Simulation summary

Crystal  Space group  System  Functional  Result
Y3Ir2Pd  Cmmm  Co substituting for Ir, 25% Co  LAK  average DOS within approximately ±0.4 eV of the Fermi level 0.432 states/eV per atom; spin polarisation of the electronic states near the Fermi level 3.80 %; cell spin magnetic moment 1.478 Bohr magnetons; maximum spin magnetic moment on a single atom 1.728 Bohr magnetons
Al<sub>2</sub>HfTi  P4/mmm, No. 123  Na dopant on a Hf site (NaHf), 1 of 8 replaced  r²SCAN  average DOS within approximately ±0.4 eV of the Fermi level 0.732 states/eV per atom
C<sub>2</sub>GaTi<sub>4</sub>  Cmcm, No. 63  -  r2SCAN-L  average DOS within approximately ±0.4 eV of the Fermi level 0.521 states/eV per atom
GeHf<sub>4</sub>N<sub>2</sub>P  P-6m2, No. 187  neutral P monovacancy (VP), 32-atom host supercell  GGA-PBEsol  average DOS within approximately ±0.4 eV of the Fermi level 0.401 states/eV per atom